Task: estimate the r2SCAN on r2SCAN+rVV10 geometries result for a surface O atom (bonded to H and Ge; level with the surface's top heavy atom; one of 4 alike) of germanium (100) surface (2×1) whose dimers each carry one hydrogen atom and one OH group, with all the groups on the same side of the row.
Answer: Bader charge of O (ground state) -1.23 e, Bader charge of O (with the core hole, counting its charge) -0.77 e and range of the initial-state O 1s shifts over the like atoms (highest less lowest) 0.06 eV

Task: estimate the LAK on r2SCAN geometries result for a Ga atom (neighbours O at 1.82, 1.85 and 1.86 Å; nearest metal Zn at 3.05 Å; 3.14 Å from the defect) with the most spin in its sphere at an O vacancy (charge +1; the missing O was bonded to 2 In and 1 Ga; nearest metals In at 2.4 Å, In at 2.5 Å, Ga at 3.1 Å, Ga at 3.1 Å and In at 3.5 Å) in low-density a-InGaZnO₄ (ρ = 5.24 g/cm³) (remark: a learned potential made the glass; this form is never the stable one in HSE06).
Answer: net s spin on the atom (in its PAW sphere) 0.100 electrons, net p spin on the atom (in its PAW sphere) 0.099 electrons and net d spin on the atom (in its PAW sphere) 0.008 electrons

Task: estimate the transition-state theory on ωB97M-V//r2SCAN+rVV10 result for the reaction O-H* + Hf(NEtMe)4 → O-Hf(NEtMe)3* + HNEtMe (first ligand exchange) on hydroxylated monoclinic HfO2(-111), with 2.3 terminal OH and 2.3 bridging OH per nm² (1.31 nm² cell) (remark: r2SCAN+rVV10 missed its lab check on barriers; a lower path may exist).
Answer: log10 of the rate constant of crossing the barrier in s⁻¹ (from the adsorbed state, 100 °C) 10.1, log10 of the rate constant of crossing the barrier in s⁻¹ (from the adsorbed state, 200 °C) 10.6, log10 of the rate constant of crossing the barrier in s⁻¹ (from the adsorbed state, 300 °C) 11.0 and log10 of the rate constant of crossing the barrier in s⁻¹ (from the adsorbed state, 400 °C) 11.3

Task: estimate the rev-vdW-DF2//PBE0-D3(BJ) result for the gas-phase reaction CH3CH(CH3)CHC(CH3)CH3 → CH3CHCHC(CH3)CH3 + CH3.
Answer: reaction enthalpy at 298 K 287.3 kJ/mol

Task: estimate the HSE result for the Al vacancy adjacent to the O vacancy in θ-aluminum oxide in C2/m (in its lowest form at each charge) (remark: the supercell may bias an open shell's anisotropy; not checked against measurements).
Answer: slope of the formation energy with tensile biaxial strain in the (001) plane (charge +1, Fermi level at the valence band top) 74 meV/% and slope of the formation energy with tensile strain under uniaxial stress along [100] (charge +1, Fermi level at the valence band top) 4 meV/%

Q: What does transition-state theory on rev-vdW-DF2//r2SCAN+rVV10 (no better than guessing on published processes) give for the initial uptake of RuO4 after the inhibitor trimethoxy(propyl)silane (100 Pa; a full layer wherever it stays) on bare TiN(100) versus amorphous SiO2 with 4.1 OH per nm² (precursor at 10 Pa) (remark: this method missed its lab check on sticking probabilities; first steps on ideal surfaces, not a film's selectivity; one patch of a glass that a learned potential made; the limits are for a further step that takes 1 s or no time; the slab has a lower form; this approach missed its lab check on selectivity; uptake on TiN(100) may be too high)?
A: The lower limit of log10 of the uptake rate on TiN(100) over that on SiO2 (150 °C) is 12.2, the lower limit of log10 of the uptake rate on TiN(100) over that on SiO2 (250 °C) is 10.7, the lower limit of log10 of the uptake rate on TiN(100) over that on SiO2 (350 °C) is 9.6, the upper limit of log10 of the uptake rate on TiN(100) over that on SiO2 (150 °C) is 24.7, the upper limit of log10 of the uptake rate on TiN(100) over that on SiO2 (250 °C) is 23.1 and the upper limit of log10 of the uptake rate on TiN(100) over that on SiO2 (350 °C) is 21.9.

Task: estimate the r2SCAN+rVV10 result for the reaction Si-N + H2 → Si-H + H-N of one molecule with one Si-N bond in a-SiBCN (8 at.% H, Si₂₈B₂₄N₅₄C₈H₁₀ supercell) (at one 1.75 Å bond picked as typical, with the attacked Si bonded to 4 N, and the leaving N to 1 B and 2 Si at angles of 109° and 129° to the bond, in the product) (remark: the glass is a bond-switching model; other bonds change too; the attacked bond doesn't fully break).
Answer: Bader charge of the attacked Si 3.07 e, Bader charge of the leaving N -1.96 e, Bader charge of the molecule's attacking H -0.71 e and Bader charge of the transferred H 0.45 e

Task: estimate the ωB97X-D3(BJ) result for gaseous AsHF⁻ (singlet, anion of: fluorohydridoarsenic).
Answer: harmonic wavenumber (mode 1 of 3 in ascending order) 535 cm-1, harmonic wavenumber (mode 2 of 3 in ascending order) 785 cm-1 and harmonic wavenumber (mode 3 of 3 in ascending order) 2098 cm-1

Q: What does r2SCAN+rVV10//rev-vdW-DF2 give for SiCl₂F₂ adsorbed on Si-terminated MnP-type RhSi(011) (axes b < a < c) (remark: the same calculation in rev-vdW-DF2 missed its lab check)?
A: The adsorption energy (negative if bound) is -0.45 eV and the formation energy (against HF(g), SiH4(g), HCl(g) and H2(g)) is -4.86 eV.

Task: estimate the ωB97M-V//ωB97X-D3(BJ) result for F⁻ formation from C₂F₅CH=CH₂ by gas-phase DEA with CH₂CHCF₂CF₂ as the neutral co-product (parent molecule: 3,3,4,4,4-pentafluoro-1-butene) (remark: not checked against measurements).
Answer: thermochemical threshold energy at 0 K 2.07 eV

Task: estimate the harmonic transition-state theory on optB88-vdW//rev-vdW-DF2 result for the reaction cyclo[C(CH2CH3)(SiCl)CHCHCHCH]* → cyclo[C(CH2CH3)(Si)CHCHCHCH]* + Cl* on Ni/Si-terminated NiSi(010) (axes b < a < c) (remark: the same calculation in rev-vdW-DF2 missed its lab check on barriers).
Answer: log10 of the forward rate constant in s⁻¹ (200 °C) 9.4, log10 of the forward rate constant in s⁻¹ (300 °C) 10.0, log10 of the forward rate constant in s⁻¹ (400 °C) 10.4 and log10 of the backward rate constant in s⁻¹ (300 °C, per site at unit coverages) 9.9

Q: What does transition-state theory on HSE06-D3(BJ)//r2SCAN+rVV10 give for (dimethylamino)trimethylsilane adsorbed on β-Si₃N₄(0001) surface terminated with 6.0 OH nm⁻² and 6.0 NH nm⁻² (1.50 nm² cell) (remark: not checked against measurements; the slab has a lower form)?
A: The Arrhenius activation energy of molecular desorption (250 °C) is 0.91 eV, the log10 of the rate constant of molecular desorption in s⁻¹ (150 °C) is 6.8, the log10 of the rate constant of molecular desorption in s⁻¹ (250 °C) is 8.9, the log10 of the rate constant of molecular desorption in s⁻¹ (350 °C) is 10.3 and the log10 of the rate constant of molecular desorption in s⁻¹ (450 °C) is 11.3.

Q: What does HSE06-D3(BJ)//r2SCAN+rVV10 give for the etch step (*Si)2(*SiH)GeF + HF(g) + H2O(g) → (*Si)2GeF2 + *SiH2 + H2O(g) (HF breaking the Ge-Si dimer bond, with H2O as the proton's relay; Ge in place of the reacting Si atom) on dimer-reconstructed Si(100)-(2×1) surface with each dimer atom capped by one H (1.18 nm² cell) (remark: not checked against measurements)?
A: The co-adsorption energy of both molecules before reaction (negative if bound) is -0.86 eV, the reaction energy (from the separated reactants to the separated products) is -0.52 eV, the reaction energy (from the separated reactants to the adsorbed products, before desorption) is -0.80 eV and the desorption energy of the gaseous product is 0.28 eV.

Q: What does rev-vdW-DF2 give for the N(CH₃)₂ adsorbate on the silicon-terminated (111) face of C54-structured TiSi₂ already covered by 8.8 additional silicon atoms per square nanometer (1.36 nm² cell)?
A: The net Bader charge on the adsorbate is -0.71 e, the work function change on adsorption is -0.44 eV and the highest harmonic wavenumber of the adsorbate is 2999 cm-1.

Task: estimate the ωB97M-V/SMD//B3LYP-D4 with no outer waters and a literature proton hydration energy result for the aqueous half-reaction [Cu(C3H5NO2S)(H2O)3] + e⁻ ⇌ [Cu(C3H5NO2S)(H2O)]⁻ + 2 H2O (ligand, in any protonation state: L-cysteinate) (remark: this method missed its lab check; the method's mean absolute error on like measurements is 0.49 V).
Answer: standard reduction potential vs SHE 0.13 V

Q: What does RPBE on rescaled r2SCAN geometries give for a suspended (112)-oriented film, 0.23 nm in thickness, of titanium trialuminide in I4/mmm (D022 structure, 1 atomic layer)?
A: The density of states at the Fermi level is 0.895 states/(eV atom).

Task: estimate the r2SCAN+rVV10 result for TiCl4 adsorbed on bare WC(0001), ending in W (coverage 1.14 per nm², intact) (remark: at best metastable, as a reacted form is lower in r2SCAN+rVV10).
Answer: net Bader charge on the adsorbate -1.21 e and work function change on adsorption -0.30 eV

Q: What does ωB97M-V//ωB97X-D3(BJ) give for the gas-phase dissociation ZnMeI⁻ → ZnI⁻ + CH3 (remark: not checked against measurements)?
A: The dissociation energy at 0 K is 1.13 eV.

Q: What does transition-state theory with Eckart tunneling on PW6B95-D3(BJ)//ωB97X-D3(BJ) give for the gas-phase reaction MoOCl4 + HOSiH2OSiH2OH → MoO(OSiH2OSiH2OH)Cl3 + HCl (path: proton relay through the neighboring OH; second reactant: a molecular model of a pair of neighbouring silanols; surface modeled: silica) (remark: not checked against measurements; the direct proton transfer may be lower)?
A: The log10 of the rate constant in cm³ molecule⁻¹ s⁻¹ (100 °C, high-pressure limit) is -18.2, the log10 of the rate constant in cm³ molecule⁻¹ s⁻¹ (200 °C, high-pressure limit) is -17.9, the log10 of the rate constant in cm³ molecule⁻¹ s⁻¹ (300 °C, high-pressure limit) is -17.7 and the log10 of the rate constant in cm³ molecule⁻¹ s⁻¹ (400 °C, high-pressure limit) is -17.6.

Task: estimate the ωB97M-V/SMD//B3LYP-D4 result for the first intermediate in the aqueous cleavage of the Ta-O bond of TaO(OH)2-OTaO(OH)2 (a cluster model of Ta2O5) by H2O2 (keeping its O-O bond) (3 further explicit waters, etchant at 1 mol/L, a path on which the metal first binds the new group; at this point: with the bond whole and a new group other than water on the metal).
Answer: Ta-O Wiberg bond order (bond to the leaving group) 1.01, intrinsic atomic orbital charge on the central Ta 1.98 e and intrinsic atomic orbital charge on the leaving O -0.80 e

Task: estimate the RPBE on r2SCAN+rVV10 geometries result for one Na atom on a free-standing h-BN sheet, one layer thick, with a 21.8° grain boundary built from 5-7 dislocation cores with B-B bonds (remark: the same calculation in r2SCAN+rVV10 missed its lab check).
Answer: binding energy (at its deepest site, against the free atom, positive if bound) 0.15 eV, energy relative to the free atom (at the transition state for passing through) 5.65 eV, energy relative to an adatom on the pristine sheet (at its deepest site) -0.17 eV and energy relative to an adatom on the pristine sheet (at the transition state for passing through) 5.63 eV

Q: What does optB88-vdW//r2SCAN+rVV10 give for CF3C2H4SH adsorbed on bare Cu(111) (0.88 nm² cell) (remark: not checked against measurements)?
A: The molecular adsorption energy (negative if bound) is -0.83 eV.

Task: estimate the r2SCAN on r2SCAN+rVV10 geometries result for a surface Ta atom (bonded to 5 N, and to C of the adsorbate; 0.7 Å below the adsorbate-free surface's top heavy atom) beside reacted hexafluorobutadiene (split into C4F2 (on N and Ta) and 4 × F (on Ta)) on bare cubic TaN(100), distorted (coverage 0.65 per nm²) (remark: the thin slab distorts; the surface is metastable, as it has a lower form; other products may be lower).
Answer: Bader charge of Ta (ground state) 1.72 e and Bader charge of Ta (with the core hole, counting its charge) 1.21 e

Q: What does ωB97M-V/C-PCM//B3LYP-D4 give for the conversion of H₂O₂ and Si(OH)(SiH₃)₃ to H₂O and Si(OH)(SiH₃)₂(OSiH₃) in an aqueous medium (undissociated molecules at 1 mol/L in pure water, no explicit solvent) (remark: checked against only a few measurements)?
A: The Gibbs energy of reaction at 25 °C is -519.5 kJ/mol.

Q: What does rev-vdW-DF2 with HSE06 band edges give for Pb replacing Zr in monoclinic zirconium dioxide (with the pure elements as reservoirs) (remark: not checked against measurements)?
A: The formation energy with Fermi level in mid gap is 8.50 eV and the most stable charge with Fermi level in mid gap is 0.00 e.

Task: estimate the B3LYP-D4/C-PCM result for the aqueous cleavage of the Si-N bond of Si(SiH3)(NH2)2-NHSiH3 (a cluster model of silicon-rich nitride) by H3PO4 (3 further explicit waters, etchant at 1 mol/L, associative path) (remark: this method missed its lab check; probably overstates the barrier, as another protonated group would leave first; ωB97M-V's Si-N barriers are far below those from measured etch rates).
Answer: Gibbs energy rise at 25 °C (between the two points that set ωB97M-V's barrier) 61.3 kJ/mol

Task: estimate the harmonic transition-state theory on rev-vdW-DF2 result for the surface reaction Ru(acac)2(ads) + H(ads) → Ru(acac)(ads) + Hacac(ads) on Ru(0001) (Hacac: acetylacetone (enol), acac: acetylacetonate) (remark: this method missed its lab check on barriers; the saddle is only one stage's, and another may be higher; DFT didn't follow the whole path).
Answer: log10 of the forward rate constant in s⁻¹ (200 °C, per site at unit coverages) -6.9, log10 of the forward rate constant in s⁻¹ (300 °C, per site at unit coverages) -3.0, log10 of the forward rate constant in s⁻¹ (400 °C, per site at unit coverages) -0.2 and log10 of the backward rate constant in s⁻¹ (300 °C, per site at unit coverages) 2.6

Task: estimate the LC-ωPBE-D3(BJ)/SMD//B3LYP-D4 with no outer waters result for the aqueous conversion of [Co(C4H13N3)(H2O)3]²⁺ (octahedral, quartet, ligand bound by 3 amine N) to [Co(C4H13N3)(H2O)3]²⁺ (octahedral, doublet, ligand bound by 3 amine N) (ligand, in any protonation state: diethylenetriamine) (remark: not checked against measurements).
Answer: standard Gibbs energy change at 25 °C 14.6 kJ/mol

Task: estimate the transition-state theory with Eckart tunneling on ωB97M-V//ωB97X-D3(BJ) result for the gas-phase abstraction Al(CH3CH(CH3)O)(CH3)2 + CH3 → Al(CH3CH(CH3)O)(CH2)(CH3) + CH4.
Answer: log10 of the rate constant in cm³ molecule⁻¹ s⁻¹ (100 °C, high-pressure limit) -19.7, log10 of the rate constant in cm³ molecule⁻¹ s⁻¹ (200 °C, high-pressure limit) -18.6, log10 of the rate constant in cm³ molecule⁻¹ s⁻¹ (300 °C, high-pressure limit) -17.8 and log10 of the rate constant in cm³ molecule⁻¹ s⁻¹ (400 °C, high-pressure limit) -17.1

Q: What does r2SCAN with half a core hole give for an O atom (neighbours Zn at 1.98 Å (which has 4 O), In at 2.06 Å (5 O), Zn at 2.07 Å (4 O), In at 2.17 Å (5 O); 3.47 Å from the defect) at an O vacancy (charge +2; the missing O was bonded to 1 In and 3 Zn; nearest metals Zn at 1.7 Å, In at 2.0 Å, Zn at 2.6 Å, Zn at 3.1 Å and Zn at 3.2 Å) in amorphous In-Zn oxide (In:Zn = 1:3) (1 eV broadening, energy scale calibrated to ZnO's measured peak) (remark: not checked against measurements; a learned potential made the glass)?
A: The peak cross-section of the O K-edge absorption (1st of 4 peaks) is 0.85 Mb, the peak cross-section of the O K-edge absorption (2nd of 4 peaks) is 1.13 Mb, the peak cross-section of the O K-edge absorption (3rd of 4 peaks) is 0.55 Mb and the peak cross-section of the O K-edge absorption (4th of 4 peaks) is 0.54 Mb.

Q: What does LAK on r2SCAN geometries give for an In atom (bonded to 6 O; 3.95 Å from the defect) at interstitial H (charge -1; as a hydroxyl; nearest metals In at 2.3 Å, In at 2.4 Å, In at 2.4 Å, In at 2.8 Å and In at 2.9 Å) in amorphous mixed oxide of indium, gallium and zinc in the atomic proportions 3:1:2 (remark: such values missed their lab check, which had only other elements; a learned potential made the glass; it may ionize in a larger cell; metals trap two of the electrons, and in HSE06 such forms are almost never as stable as charge +1)?
A: The quadrupole coupling C_Q of ¹¹⁵In is -230 MHz.

Q: What does r2SCAN+rVV10 give for a F interstitial defect in zinc-blende gallium antimonide in F4̄3m?
A: The Bader charge of the F atom (defect charge +1) is -0.79 e and the Bader charge of the F atom (defect charge -1) is -0.85 e.